DFT results

Calculations on a (11-20) slab of SrLaCu2Sb2 (P-3m1) (8.8 Å thick) with SG4 (remark: doubtful: it includes the strain energy of another functional's geometry) yield a surface energy of 1.0 J/m².
With HSE06, we obtain for a (101) slab of rutile-type calcium chloride (3.5 Å thick) a surface energy of 0.3 J/m².
With PBEsol, we obtain for a (110) slab of Ca2Ni3O8 (C2/m) (10.0 Å thick) a surface energy of 1.1 J/m².
With r2SCAN, we obtain for a (0001) slab of RhPt2Ga2 (P-3m1) (10.4 Å thick) a surface energy of 1.4 J/m².
With LDA, we obtain for the (10-10) surface of TiPo (P63/mmc) (6.5 Å film) (remark: doubtful: it includes the strain energy of another functional's geometry) a surface energy of 0.3 J/m².
With PBEsol+U, we obtain for a (001) slab of strontium metavanadate (C2/c) (11.2 Å thick) (remark: doubtful: it includes the strain energy of another functional's geometry) a surface energy of 0.5 J/m².
With PET-OMAD-S (machine-learned potential), we obtain for the (100) surface of Ru3Ga2Al (Cmmm) (6.3 Å film) a surface energy of 2.0 J/m².
Calculations on a (001) slab of Ti2MoGe2Si4 (C222) (19.6 Å thick) with HSE06 (remark: doubtful: it includes the strain energy of another functional's geometry) yield a surface energy of 2.3 J/m².
Calculations on a (010) slab of Ag2CdSiS3Te (Cm) (15.7 Å thick) with PBEsol yield a surface energy of 0.3 J/m².
Calculations on a (110) slab of Cu3BiS4 (Pmn21) (9.9 Å thick) with PET-OMAD-S (machine-learned potential) yield a surface energy of 0.3 J/m².
Calculations on the (100) surface of In4GaAs4Sb (I-4m2) (8.6 Å film) with r2SCAN yield a surface energy of 0.5 J/m².
Calculations on a (110) slab of TaNbWMo (P4mm) (6.8 Å thick) with TM (remark: doubtful: it includes the strain energy of another functional's geometry) yield a surface energy of 3.3 J/m².
Calculations on a (110) slab of ZrTiPdIn (P4mm) (10.6 Å thick) with HSE06 (remark: doubtful: it includes the strain energy of another functional's geometry) yield a surface energy of 1.4 J/m².
With HSE06, we obtain for a (100) slab of Hf2Nb2CN2 (Imm2) (4.4 Å thick) (remark: doubtful: it includes the strain energy of another functional's geometry) a surface energy of 1.7 J/m².
With MS-PBEl, we obtain for a (110) slab of WRh (P4/mmm) (7.7 Å thick) (remark: doubtful: it includes the strain energy of another functional's geometry) a surface energy of 3.4 J/m².
Calculations on a (110) slab of ScAg8 (I4/mmm) (12.2 Å thick) with r²SCAN+SOC yield a surface energy of 0.9 J/m².
With HISS, we obtain for a (110) slab of Nb5Mo (P4/mmm) (9.2 Å thick) (remark: doubtful: it includes the strain energy of another functional's geometry) a surface energy of 2.5 J/m².
Calculations on a (100) slab of BeHg3Te4 (I-42m) (15.7 Å thick) with HSE06 (remark: doubtful: the cells may differ in a second way, such as a distortion that only some of them made, so their differences needn't come from the stated change) yield a surface energy of 0.4 J/m².
With r²SCAN+rVV10, we obtain for a (100) slab of KAg2PSe4 (I-42m) (10.3 Å thick) a surface energy of 0.3 J/m².
With r²SCAN+SOC, we obtain for the (100) surface of ZrNb2C2 (Immm) (9.7 Å film) a surface energy of 3.2 J/m².
With PET-OMat-S (machine-learned potential), we obtain for the (110) surface of Co5GaAl4 (P4/mmm) (8.0 Å film) a surface energy of 1.9 J/m².
Calculations on the (110) surface of NiAu3 (P4/mmm) (4.1 Å film) with EAM (force field) yield a surface energy of 1.2 J/m².
Calculations on the (101) surface of Sc5Ag4Zn (P4/mmm) (9.9 Å film) with HSE06 (remark: doubtful: it includes the strain energy of another functional's geometry) yield a surface energy of 1.5 J/m².
Calculations on a (11-20) slab of Sr2TeBr2 (P-3m1) (4.7 Å thick) with r2SCAN yield a surface energy of 0.4 J/m².